Within transition-state theory on rev-vdW-DF2//r2SCAN+rVV10, the reaction O-H* + RuO4 → O-RuO3(OH)* at a full inhibitor layer of 2,2,6,6-tetramethyl-3,5-heptanedione (enol) (bound by Hthd + OH* → C11H19O2* + H2O; 1.4 per nm²), less one molecule per cell, on a-SiO₂ with an OH site density of 4.1 sites/nm² (10 Pa gas pressure, 1.45 nm² cell) (remark: not checked against measurements; one patch of a glass that a learned potential made; the product can fall back, so it assumes a further step that takes 1 s; the slab has a lower form; with estimated vibrations) is found to have a log10 of the net rate per site in s⁻¹ at 150 °C, ignoring competing reactions of -20.3, a log10 of the net rate per site in s⁻¹ at 250 °C, ignoring competing reactions of -18.8 and a log10 of the net rate per site in s⁻¹ at 350 °C, ignoring competing reactions of -17.7.